Calculated properties

Within r²SCAN on HSE06 geometries, a W atom occupying a Hf lattice site paired with an Al atom occupying a Zr lattice site (W_{Hf}–Al_{Zr}) in HfZrO4 (Pc) (polar orthorhombic phase, Hf and Zr in alternate (001) planes, charge +2, spin 1/2, about C1 symmetry, nucleus: O with 1 Al at 1.99 Å, 1 Zr at 2.06 Å and 1 Hf at 2.16 Å, 2.35 Å from the atom with the most spin) (remark: in a test radical the isotropic part was over 25% off the all-electron value) is found to have an a_iso(¹⁷O) of -47.8 MHz and an anisotropic ¹⁷O hyperfine coupling constant b (A∥ = a + 2b) of -35.4 MHz.

Within PBEsol on HSE06 geometries, Ba on Hf's site next to Ti on Hf's site in monoclinic HfO2 (P21/c) (charge -3, spin 1/2, about C1 symmetry, nucleus: O with 3 Hf at 2.13 to 2.23 Å and 1 Ti at 2.24 Å, 2.24 Å from the atom with the most spin) is found to have an a_iso(¹⁷O) of -0.89 MHz, an anisotropic ¹⁷O hyperfine coupling constant b (A∥ = a + 2b) of -1.72 MHz, an eQV_zz/h at the ¹⁷O nucleus of -0.41 MHz and an atomic spin population (Voronoi partitioning) of 0.019 electrons.

Within DD-PBE0 on HSE06 geometries, a Ru atom occupying a Zr lattice site (Ru_{Zr}) in monoclinic ZrO2 (P2_1/c) (charge +2, spin 1, about C1 symmetry, nucleus: O with 1 Ru at 2.11 Å, 3 Zr at 2.22 to 2.32 Å and 2 O at 2.38 to 2.40 Å, 2.11 Å from the atom with the most spin) (remark: the ground state is unsure) is found to have an a_iso(¹⁷O) of 1.92 MHz, an anisotropic ¹⁷O hyperfine coupling constant b (A∥ = a + 2b) of 4.79 MHz, an eQV_zz/h at the ¹⁷O nucleus of -7.01 MHz and an atomic spin population (Voronoi partitioning) of -0.033 electrons.

Within DFT-HSE06, interstitial H paired with a Hf atom occupying an Al lattice site (H_{i}–Hf_{Al}) in θ-Al2O3 (C2/m) (charge +1, spin 1/2, on the Al site with 6 O at a mean 1.93 Å, about Cs symmetry, nucleus: O with 3 Al at 1.77 to 1.88 Å, 2.88 Å from the atom with the most spin) (remark: this charge is never the stable one) is found to have an a_iso(¹⁷O) of -53.7 MHz, an anisotropic ¹⁷O hyperfine coupling constant b (A∥ = a + 2b) of -6.02 MHz, an eQV_zz/h at the ¹⁷O nucleus of 3.39 MHz, an EFG asymmetry parameter η of 0.17, an atomic spin population (Voronoi partitioning) of 0.048 electrons and a Ns↑ − Ns↓ in the atom's PAW sphere of 0.006 electrons.